First-principles data

Within PET-OMat-S (machine-learned potential), Ag4 Co1 Y5 (P4/mmm) is found to have a bulk modulus of 68 GPa. Within HSE12s, BaRu2AsP (I4mm) is found to have a bulk modulus of 93 GPa. Within r²SCAN, Al6 As5 N1 (R3) is found to have a bulk modulus of 87 GPa. Within MACE-MPA-0 (machine-learned potential), MnCo3 (R-3m) is found to have a bulk modulus of 124 GPa. Within EAM (force field), Co1 Pd3 Pt3 (R3m) is found to have a bulk modulus of 250 GPa. Within PET-OMat-S (machine-learned potential), Ag5 Co4 Nb1 (P4/mmm) is found to have a bulk modulus of 126 GPa. Cd1 Mg1 S2 (P4/mmm) (on the lattice of MgCdSe2) was studied in PBEsol, where its bulk modulus equals 42 GPa. Cd1 Se4 Te1 Zn4 (R3m) was studied in Stillinger-Weber (force field), where its bulk modulus equals 68 GPa. Within r²SCAN, Ag4 Sn1 Sr1 (F$\bar{4}$3m) is found to have a bulk modulus of 70 GPa. half-Heusler VCoGe was studied in PBEsol, where its bulk modulus equals 196 GPa. Within PET-OMat-S (machine-learned potential), Ag2CuIn2 (C2/m) is found to have a bulk modulus of 65 GPa. Within MACE-MPA-0 (machine-learned potential), Ba2 Cu2 O2 S2 Zn1 (I4/mmm) is found to have a bulk modulus of 70 GPa. Within r²SCAN, Co1 Rh1 Ta1 Zn1 (F$\bar{4}$3m) (remark: doubtful: the cell is unstable against strain in DFT) is found to have a bulk modulus of 208 GPa. Within r2SCAN+D3(BJ), Bi2 O1 S2 (P4/nmm) is found to have a bulk modulus of 71 GPa. La2PbTiO6 (R3) was studied in SevenNet-0 (machine-learned potential), where its bulk modulus equals 87 GPa. Within PBEsol, Pd1 Rb2 S2 (Cmc2$_1$) is found to have a bulk modulus of 35 GPa. PdTe (Fm-3m) was studied in PET-OMAD-S (machine-learned potential), where its bulk modulus equals 109 GPa. Within PET-OMAD-S (machine-learned potential), Au1 Hg1 Sc1 (P4/mmm) is found to have a bulk modulus of 102 GPa. Within MACE-MPA-0 (machine-learned potential), Al1 Ga2 N2 P1 (P3m1) is found to have a bulk modulus of 108 GPa. Pb2 Sb2 Sr1 (R$\bar{3}$m) was studied in MACE-MPA-0 (machine-learned potential), where its bulk modulus equals 17 GPa. Within HSE06, Ga3 Ti2 Zn1 (Cmmm) is found to have a bulk modulus of 118 GPa. Within PET-OMAD-S (machine-learned potential), Bi3 S3 Sb1 (P2$_1$/m) is found to have a bulk modulus of 31 GPa. Be2 Cd3 Te5 (R3m) was studied in SevenNet-l3i5 (machine-learned potential), where its bulk modulus equals 39 GPa. In2 Pd1 (I4/mcm) was studied in MACE-MPA-0 (machine-learned potential), where its bulk modulus equals 67 GPa. TaCoIrAl5 (Pmm2) was studied in r²SCAN, where its bulk modulus equals 164 GPa. TaCo2Al5 (I4/mmm) was studied in HISS+SOC, where its bulk modulus equals 169 GPa. Ga1 Hg2 Rb1 Te4 (I222) (on the lattice of RbHg2InTe4) was studied in r²SCAN, where its bulk modulus equals 11 GPa. C1 Co2 Li1 Rh1 (P4/mmm) was studied in SevenNet-0 (machine-learned potential), where its bulk modulus equals 151 GPa. Within PBEsol, Ca3 Hg1 O1 (Pm$\bar{3}$m) is found to have a bulk modulus of 55 GPa. Ge2 Ir1 Ni1 Si2 (R$\bar{3}$m) was studied in MACE-MPA-0 (machine-learned potential), where its bulk modulus equals 154 GPa. Within Stillinger-Weber (force field), Hg6 S1 Te5 (P3m1) is found to have a bulk modulus of 46 GPa. rubidium manganese trichloride (Pm$\bar{3}$m) was studied in MACE-MPA-0 (machine-learned potential), where its bulk modulus equals 40 GPa.